First-principles data

| formula | symmetry | case | functional | remark | result |
|---|---|---|---|---|---|
| rutile GeO2 | P42/mnm | Si on Ge's site next to a vacancy of Ge, charge -3, spin 1/2, about C1 symmetry, nucleus: Ge with 6 O at 1.85 to 1.96 Å, 3.66 Å from the atom with the most spin | r2SCAN on HSE06 geometries | - | ⁷³Ge quadrupolar coupling constant -23.9 MHz; Voronoi spin population of the atom -0.001 electrons |
| monoclinic zirconia | P2₁/c | substitutional nitrogen impurity at the oxygen site adjacent to a substitutional germanium impurity at the zirconium site, charge 0, spin 1/2, on the O site with 3 Zr at a mean 2.09 Å, about C1 symmetry, nucleus: Ge with 5 O at 1.86 to 2.07 Å and 1 N at 1.93 Å, part of the defect, 1.93 Å from the atom with the most spin | HSE06 | this charge is never the stable one | ⁷³Ge quadrupolar coupling constant 15.3 MHz; EFG asymmetry parameter η 0.80; Voronoi spin population of the atom -0.006 electrons; site-projected net spin of s character (PAW sphere) -0.007 electrons; site-projected net spin of p character (PAW sphere) -0.009 electrons; Nd↑ − Nd↓ in the atom's PAW sphere 0.002 electrons |